Simulation summary

HSE06 on r²SCAN geometries run on amorphous InGaZnO4 of low density (4.75 g/cm³), Ga atom (bonded to 4 O; 3.12 Å from the defect) at an O vacancy holding one H (charge -1; as H on metal; the missing O was bonded to 2 In and 1 Ga; nearest metals Ga at 1.9 Å, In at 2.0 Å, In at 2.2 Å, Zn at 3.3 Å and Zn at 3.4 Å) (remark: such values missed their lab check; a learned potential made the glass; the structure isn't a minimum in HSE06; metals trap two of the electrons, and in HSE06 such forms are almost never as stable as charge +1) finished: ⁷¹Ga QCC (C_Q) = -13.1 MHz
r2SCAN meta-GGA run on Cl replacing Al at the metastable configuration of the θ-CuAl2 Σ5 (310)[001] symmetric tilt GB, one solute per 0.91 nm² of GB, occupying the most loosely packed Al site (remark: not checked against measurements; a lower structure may exist; the solute relaxes over 1 Å off that site) finished: ΔE_seg from a substitutional site in bulk CuAl2 (negative = attractive) = -0.88 eV
r²SCAN+rVV10 run on Si3N4(0001) (β phase, NH2: 6.0 nm⁻², NH: 6.0 nm⁻²), Hf atom (in C6H23HfN6Ti; bonded to 3 N, and to 4 N of the surface) of the adsorbed product of the step Hf-N-H* + Ti(NMe2)4 → Hf-N-Ti(NMe2)3* + HNMe2 (earlier: HfCl4 binds at N-H and loses Cl as HCl, then NH3 replaces the grafted group's Cl with NH2, releasing HCl (three times)), surface concentration Γ = 0.67 nm⁻² (remark: the product may have lower forms) finished: min. Hf-N bond distance = 2.02 Å, d_max(Hf–N) = 2.18 Å, length of the shortest bond from hafnium to surface nitrogen = 2.19 Å, length of the longest bond from hafnium to surface nitrogen = 2.64 Å, vertical position with respect to the top non-H surface atom prior to adsorption = 0.7 Å
transition-state theory on r²SCAN+rVV10 run on lone Co ad-atom on Os(0001) (remark: this method missed its lab check on barriers) finished: hop frequency per pathway in the easiest direction at 25 °C = 1.3e+08 s⁻¹, hop frequency per pathway in the easiest direction at 100 °C = 9.9e+08 s⁻¹, hop frequency per pathway in the easiest direction at 250 °C = 9.9e+09 s⁻¹, hop frequency per pathway in the easiest direction at 400 °C = 3.6e+10 s⁻¹
r²SCAN with HSE06 band edges run on zinc-blende Ge0.5Si0.5 [F-43m], gadolinium substitutional on silicon (remark: not converged with the cell's size; a charge may not be stable; this method missed its lab check on levels) finished: E_ZPL (electron capture, initial charge 0) = 0.59 eV, structural relaxation energy after a defect of charge 0 captures an electron = 0.25 eV, mean energy of the phonons coupled to electron capture by a center of charge 0 = 18 meV, lower-bound estimate of the Huang–Rhys parameter S for electron trapping in charge state 0 = 13.8, classical activation energy for non-radiative electron capture by a centre of charge 0 = 0.12 eV, full width at half maximum of the emission band at 300 K for electron capture at charge 0 = 0.27 eV
r2SCAN meta-GGA run on beta-Ga2O3 [C2/m], phosphorus substitutional on gallium, charge +2, on the Ga site with 4 O at 1.84 to 1.87 Å, atom: O with 1 P at 1.55 Å and 1 Ga at 2.14 Å, 1.6 Å from the defect finished: O Bader charge q (ground state) = -1.50 e, Bader charge difference Δq of O (defective minus pristine crystal) = -0.19 e
r²SCAN molecular dynamics run on graphite (0001), one impact of a neutral 14 eV Ar atom, at peak projectile force in an impact at 60° to the surface normal on a slab at 0 K, incoming line at perpendicular distances of 1.62 and 0.99 Å from two uppermost C atoms (remark: one trajectory, not a mean) finished: projectile force F_proj = 7.3 eV/Å, separation between the projectile and its nearest C neighbour = 2.22 Å, depth of the incident particle beneath the highest host atom (negative when above) = -1.99 Å, E_k(projectile) = 10.74 eV
ωB97M-V//ωB97X-D3(BJ) run on gas-phase protolysis Pt(MeCp)(CH3)3 + H2O2 → Pt(MeCp)(CH3)2(OOH) + CH4 finished: κ_Eck at 100 °C for the highest-lying TS = 3.9, κ_Eck at 200 °C for the highest-lying TS = 2.2, κ_Eck at 300 °C for the highest-lying TS = 1.6, κ_Eck at 400 °C for the highest-lying TS = 1.4
r²SCAN-D4//ωB97X-D3(BJ) run on gaseous W(PF3), name: (trifluorophosphine)tungsten (remark: not checked against measurements; a ground state's spin is unsure) finished: EA (vertical) = 1.01 eV, adiabatic EA = 1.32 eV
HSE06-D3(BJ)//r²SCAN+rVV10 run on amorphous SiO2 surface bearing 4.1 OH groups per nm², bis(ethylcyclopentadienyl)ruthenium adsorbed on a full inhibitor layer of trimethoxy(phenyl)silane (bound by SiPh(OMe)3 + H* → SiC8H11O2* + CH4O; 2.1 per nm²), 1.45 nm² periodic slab model (remark: not checked against measurements; one patch of a glass that a learned potential made; the slab has a lower form) finished: energy of molecular adsorption, with negative values meaning bound = -0.77 eV
r²SCAN ΔSCF on r²SCAN+rVV10 geometries run on bare Si(100) slab with p(2×2) dimer buckling, O atom (bonded to C and Si, and to Si of the surface) of intact adsorbed SiMe3(OMe), surface concentration Γ = 0.85 nm⁻² (remark: its lab check passed, but had no case like this; at best metastable, as a reacted form is lower) finished: O 1s XPS binding energy referred to the vacuum level of the surface before adsorption and calibrated to a single measured peak = 538.92 eV
r²SCAN+rVV10 run on slab of hexagonal wurtzite AlN(0001) in contact on both sides with the Zr-terminated surface of short-circuited ZrB2(0001) electrodes, 8 cation planes thick, AlB2-type ZrB2 strained to fit the film, abrupt single-domain model, at the interface that the polarization points away from (remark: not checked against measurements) finished: areal number density of film N to electrode Zr contacts = 36.0 per nm², shortest N(film)–Zr(electrode) distance = 2.54 Å, average N(film)–Zr(electrode) bond length = 2.55 Å, areal number density of film Al to electrode Zr contacts = 36.0 per nm², shortest Al(film)–Zr(electrode) distance = 3.04 Å, average Al(film)–Zr(electrode) bond length = 3.04 Å
ωB97M-V/SMD//B3LYP-D4 run on GeF3-OSiH3 + HF2⁻ reaction (aqueous, Ge-O cleavage, SiGe oxide cluster model), associative pathway, 3 additional explicit waters, etchant concentration 1 mol/L (remark: this method missed its lab check) finished: complexation free energy at 25 °C (reactant complex minus separated reactants) = 32.6 kJ/mol, relative Gibbs energy of intermediate 1 (adduct, 25 °C, separated reactants = 0) = -53.1 kJ/mol, free energy of the Ge–F bond-forming/H-transfer transition state TS2 at 25 °C relative to the reactants at infinite separation = -43.9 kJ/mol, second-intermediate free energy referenced to the free reactants (adduct, 25 °C) = -85.7 kJ/mol, G_rel of the 3rd intermediate (adduct, T = 25 °C, zero at isolated reactants) = -89.1 kJ/mol, free energy of the Ge–O bond-breaking transition state TS4 relative to the isolated reactants at 25 °C = -42.5 kJ/mol
RPBE//rev-vdW-DF2 run on reaction MoCp(CO)2(NO)* → Mo(cyclo[CCHCHCHCH])(CO)2(NO)* + H* on Mo(110) (remark: this method puts whole depositions too far uphill; a ligand is bound by another atom than usual) finished: ΔE_rxn (species adsorbed separately) = 0.39 eV
PBE0-D3(BJ) run on gaseous BiH2(CF3) finished: d(Bi-H), centre to ligand = 1.783 Å, d(Bi-C), centre to ligand = 2.310 Å, q(Bi) of the central atom, IAO = 0.43 e, net Bader charge on the Bi center = 0.94 e
DFT-LDA run on polar orthorhombic (Pca21) ZrO2, (001) film at -1% biaxial strain, single domain, axis 1 the long one and 3 along the polarization as counted from fluorite (remark: not checked against measurements) finished: piezoelectric coefficient e33 = -1.49 C/m², piezoelectric coefficient e31 = -0.89 C/m², piezoelectric coefficient e32 = -1.75 C/m², piezoelectric coefficient e15 = -0.10 C/m², piezoelectric coefficient e24 = 0.84 C/m²
HSE06+rVV10 on r²SCAN+rVV10 geometries run on one Ru atom on free-standing monolayer 1H-MoS2 with one S vacancy in the upper face, at 2% biaxial tension, where it lands from above, in a periodic sheet of 80 atoms finished: HOMO energy relative to the vacuum level on the atom's side = -6.03 eV, LUMO level, with the atom-side vacuum level as zero = -4.46 eV
ωB97M(2)//PBE0-D3(BJ) run on gas-phase reaction B(OH) → B + OH (remark: not checked against measurements) finished: bond dissociation enthalpy, ΔH_298 = 661.5 kJ/mol
DD-r²SCAN run on Ge, substitutional ruthenium atom, total magnetic moment 0 μB for q = 0 and 1 μB for q = -1 (remark: one charge would lose its carrier to a band; from an extrapolated curve; such barriers missed their lab check, and real ones can be far lower) finished: classical hole capture barrier at charge -1 from the configuration coordinate diagram = 2.17 eV
HSE06 hybrid DFT run on 4H-CSi [P63mc], V_{Si}-mediated Te_{Si} diffusion, path: the lowest for long-range travel within one plane, charge -2 (remark: not checked against measurements) finished: minimum eigenvalue of ΔP_ij = P_ij(saddle) − ⟨P_ij(ground state)⟩, averaged over orientations, P being the elastic dipole tensor (positive for expansion) = -2.6 eV, intermediate principal value of the saddle-point elastic dipole tensor relative to the orientation-averaged ground state (positive = expansive) = 4.9 eV, largest principal value of the saddle-point elastic dipole tensor relative to the orientationally averaged ground-state dipole tensor (positive for lattice expansion) = 22.0 eV
ωB97M-V/SMD//B3LYP-D4 with no outer waters run on [Cd(H3SiO4)(H2O)5]⁺(aq), octahedral, singlet, ligand bound by 1 O, protonated at O ×3; ligand, in any protonation state: silicate finished: Wiberg bond order between cadmium and the coordinating oxygen of the ligand = 0.17, WBI_min(Cd–OH2) = 0.09, largest Wiberg index between cadmium and any aqua ligand = 0.10
r²SCAN+rVV10//rev-vdW-DF2 run on reaction Ti(N(CH3)2)4* + H* → Ti(N(CH3)2)3* + HN(CH3)2* on Al-terminated Al3Ti(110) (remark: the same calculation in rev-vdW-DF2 missed its lab check; may include the slab's own magnetism; only an estimate, as no saddle converged) finished: reaction barrier referenced to the separately adsorbed reactants = 0.98 eV
PBEsol on r²SCAN geometries run on interstitial Y atom in amorphous hydrogenated silicon nitride, a-SiN:H, containing 20 at.% H, +3 charge state, Fermi level at the middle of the gap, averaged over supercells using the most stable site in each (remark: not checked against measurements; the glass is a bond-switching model) finished: formation energy in the Y-rich limit (bulk Y reference) = -0.15 eV, solution energy relative to a free yttrium atom = -4.77 eV
LAK ΔSCF on r²SCAN geometries run on amorphous In-Ga-Zn oxide (In:Ga:Zn = 5:1:3), O atom (neighbours Ga at 1.86 Å (which has 4 O), Zn at 1.96 Å (4 O), In at 2.22 Å (6 O), In at 2.41 Å (6 O)), defect-free, quenched sample 4 (remark: not checked against measurements; a learned potential made the glass) finished: XPS chemical shift ΔE_b of the O 1s level relative to its mean in the defect-free film = 0.15 eV
r²SCAN+rVV10 run on layered hexagonal polymorph of GaN (kept unbuckled) containing 4.17% zinc in its cation sublattice and 4.17% oxygen in its anion sublattice, σ = 0, single SQS configuration, Ga46Zn2N46O2 finished: volume per cation = 22.24 Å3, unit-cell c/a ratio = 1.424
HSE06 on r²SCAN geometries run on amorphous InGaZnO_x (In/Ga/Zn molar ratio 3/1/2), In atom (bonded to 5 O; 2.41 Å from the defect) at an O vacancy (charge +2; the missing O was bonded to 1 In, 1 Ga and 2 Zn; nearest metals Ga at 1.9 Å, In at 2.4 Å, Zn at 2.4 Å, Zn at 2.9 Å and Zn at 3.0 Å) (remark: such values missed their lab check, which had only other elements; a learned potential made the glass; includes a lasting rearrangement of the glass) finished: indium-115 quadrupolar coupling C_Q = -298 MHz
r2SCAN meta-GGA run on amorphous InGaZnO_x (In/Ga/Zn molar ratio 1/2/1), H atom (no metal; nearest O at 2.42 and 2.93 Å; H at 0.748 Å) at an O vacancy holding two H (charge +1; as H2; the missing O was bonded to 1 In, 1 Ga and 1 Zn; nearest metals Ga at 2.0 Å, Zn at 2.0 Å, In at 2.9 Å, Ga at 3.1 Å and Ga at 3.2 Å) (remark: not checked against measurements; a learned potential made the glass; this form is never the stable one in HSE06) finished: ¹H a_iso = 4.6 MHz, smallest-magnitude principal value of the ¹H hyperfine tensor = -1.3 MHz, second-strongest principal hyperfine coupling to the hydrogen-1 nucleus = 1.7 MHz, largest-magnitude principal value of the ¹H hyperfine tensor = 13.4 MHz
r2SCAN meta-GGA run on Ru on the Al sublattice at the Σ5 (310)[001] symmetric tilt GB of Cu3Au-type Al3Sc, 1 solute atom per 1.06 nm² (remark: not checked against measurements) finished: Rice-Wang change in work of separation per solute atom, solute at its most stable site on either fracture surface (negative if embrittling) = 0.88 eV, Δ(2γ_int), solute at its most stable site on either fracture surface = 0.13 J/m², FS segregation energy of the solute from a substitutional site in bulk Al3Sc, minimum-energy site on either fracture surface (negative = bound) = -0.76 eV
DFT (PBEsol) run on OsSi [Pm-3m], randomly placed Os atoms on Si sites, 6.1 per 100 lattice sites, or 12% of the Si sites (remark: run without spin, though such a defect may be magnetic) finished: electronic density of states at the Fermi energy, N(E_F) = 0.33 states/(eV atom)
RPBE//r²SCAN+rVV10 run on bare ruthenium(0001), reaction HfCp(OMe)3 → Hf(C5H5)(OMe)2* + OMe* (HfCp(OMe)3 = (cyclopentadienyl)trimethoxohafnium), 1.01 nm² periodic slab model (remark: not checked against measurements) finished: reaction energy from the separated reactants to the adsorbed products, with the surface annealed = 0.33 eV
RPBE//rev-vdW-DF2 run on SiCl* → Cl* + Si* step on silicon-terminated NiSi2(111) (remark: the barrier may be too low, as DFT didn't follow the whole path) finished: forward barrier E_a,fwd, referenced to the adsorbed reactant = 0.43 eV
ωB97X-D3(BJ) run on gaseous Mo(MeCp)(NO)⁻, quartet, anion of: (methylcyclopentadienyl)(nitrosyl)molybdenum finished: Mo partial atomic charge (Hirshfeld) = 0.13 e, Hirshfeld partial charge of the methylcyclopentadienyl (MeCp) ligand = -0.48 e, Hirshfeld charge on the nitrosyl ligand = -0.65 e, net Hirshfeld spin population at the Mo site = 2.86, Hirshfeld spin population of the methylcyclopentadienyl group = 0.34, Hirshfeld spin population on the nitrosyl ligand = -0.20